First-principles data

Task: estimate the HSE06+D3 result for CdZn2Te3 (space group Cc).
Answer: theoretical lowest direct bandgap 2.13 eV, theoretical band gap with SOC 1.83 eV, mass density 5.90 g cm⁻³ and E_hull (compound itself excluded from the hull) 6 meV per atom

Task: estimate the r²SCAN result for TaNb4Ni4P4 (space group I4/m).
Answer: net spin moment 0.0 μB/atom